Simulation summary

Calculations on substitutional Sc on the Si site at the C core of the basal 90° Shockley partial dislocation in SiC (silicon carbide) (P6₃mc, No. 186) (4H polytype, Burgers vector 1/3⟨1-100⟩, line along ⟨11-20⟩, glide plane (0001), core structure: glide set, with the double-period reconstruction, one defect per 12.3 Å of line) with r²SCAN (remark: not checked against measurements) yield an ε(0/-1) − E_VBM,bulk at the core of 0.85 eV and a bulk defect level (0/-1) above E_v of 0.23 eV. Calculations on interstitial Ni atom at the As-type core of the Frank partial of vacancy character in GaAs (gallium(III) arsenide) (F4̄3m, No. 216) (1/3⟨111⟩ partial dislocation, line along ⟨110⟩, fault in the (111) plane, core configuration of lowest energy found, periodic images of the defect 16.0 Å apart along the line) with HSE06 on r2SCAN geometries (remark: not checked against measurements; includes the potential of a charged line, which depends on the cell) yield an ε(+2/+1) − E_VBM,bulk at the core of 0.34 eV and an ε(+1/-2) − E_VBM,bulk at the core of 1.01 eV.